Computed values

hydrogenated amorphous silicon carbonitride (SiCN:H) with 39% H (modelled as Si36N22C28H54), reaction Si-C + HF → Si-F + H-C of one molecule with one Si-C bond, at one 1.92 Å bond picked for a low transition state, with the attacked Si bonded to 2 N and 2 C, and the leaving C to 1 H and 3 Si at angles of 93°, 102° and 146° to the bond by r²SCAN+rVV10 (remark: the glass is a bond-switching model) => ZPE(pre-reaction complex) − ZPE(free molecule) − ZPE(empty glass) 0.05 eV, transition-state ΔZPE with respect to the free molecule and the bare glass -0.05 eV, ZPVE contribution to the reaction energy ΔE_r (w.r.t. the gas-phase reactant and guest-free glass) 0.14 eV